First-principles data

At the r2SCAN ΔSCF on HSE06 geometries level, a Si atom (bonded to 4 O at 1.60 to 1.63 Å; 3.7 Å from the defect's centre; 1.7 Å into the amorphous SiO2 from the interface) at interstitial H (charge 0; spin moment 1 μB; 2.0 Å into the amorphous SiO2 from the interface) in a stack of SiO₂ layer on the (111) surface of silicon (remark: atoms' shifts narrowly missed their lab check; one small model of the interface; the mean of any spin-split line; a bond of the stack has broken; the frozen core made Si's shifts 12% too large in test molecules; includes this model's interface dipole) shows a core-level Si 2p binding-energy shift (relative to the mean line inside the Si without the defect) of 3.43 eV.

According to r2SCAN ΔSCF on HSE06 geometries, a Si atom (bonded to 3 O at 1.58 to 1.62 Å and 1 Cl at 2.00 Å; bonded to the added Cl; 4.2 Å into the amorphous SiO2 from the interface) at a Si dangling bond (backed by three O) with added Cl (charge 0; 4.6 Å into the amorphous SiO2 from the interface) in a stack of SiO₂/Si₀.₇₅Ge₀.₂₅(110) strained to Si (remark: atoms' shifts narrowly missed their lab check; one small model of the interface; the frozen core made Si's shifts 12% too large in test molecules) has a core-level Si 2p binding-energy shift (relative to the same atom without the defect) of 0.54 eV.